Computed values

crystal  space group  method  result
Ir2S3  #60  r2SCAN meta-GGA  elastic modulus c44 139 GPa; elastic modulus c55 86.0 GPa; elastic modulus c66 97.7 GPa
RuMg3O6  #148  r2SCAN meta-GGA  elastic modulus c15 23.0 GPa
PtSr2P2  #12  r2SCAN meta-GGA  elastic modulus c46 -3.0 GPa
Ir5RhW2  #38  r2SCAN meta-GGA  elastic modulus c44 214 GPa; elastic modulus c55 169 GPa; elastic modulus c66 175 GPa
Al2NiHf3N  #227  r2SCAN meta-GGA  elastic modulus c11 345 GPa; elastic modulus c12 89.4 GPa; elastic modulus c44 127 GPa
Fe3VSi2  #164  r2SCAN meta-GGA  elastic modulus c11 430 GPa; elastic modulus c12 142 GPa; elastic modulus c13 138 GPa; elastic modulus c33 450 GPa; elastic modulus c44 137 GPa; elastic modulus c14 9.2 GPa
Ti8C2N3  #12  r2SCAN meta-GGA  elastic modulus c44 78.3 GPa; elastic modulus c55 87.5 GPa; elastic modulus c66 141 GPa; elastic modulus c15 17.6 GPa; elastic modulus c25 -3.6 GPa; elastic modulus c35 -3.7 GPa
FrSbO3  #148  r²SCAN+rVV10  elastic modulus c15 5.0 GPa
Al7Au2Sr3  #166  r2SCAN meta-GGA  elastic modulus c11 114 GPa; elastic modulus c12 31.8 GPa; elastic modulus c13 41.0 GPa; elastic modulus c33 134 GPa; elastic modulus c44 45.3 GPa; elastic modulus c14 -4.1 GPa
Zn3Pt2IrLa3  #189  r2SCAN meta-GGA  elastic modulus c11 113 GPa; elastic modulus c12 68.5 GPa; elastic modulus c13 78.8 GPa; elastic modulus c33 147 GPa; elastic modulus c44 38.6 GPa
InSbF4  #14  r²SCAN+rVV10  elastic modulus c46 -3.5 GPa
In2La5Si  #55  r2SCAN meta-GGA  elastic modulus c11 52.7 GPa; elastic modulus c12 21.2 GPa; elastic modulus c13 39.1 GPa; elastic modulus c22 80.8 GPa; elastic modulus c23 34.5 GPa; elastic modulus c33 94.6 GPa